MoTa₄Se₉S (No. 160) by r2SCAN+rVV10 → band centre from the Fermi level (filled shells, S 3p) -3.59 eV
intermetallic Sr₅Ga₂Bi₆ (No. 55) by r2SCAN+rVV10 → band centre from the Fermi level (filled shells, Bi 6p) -2.03 eV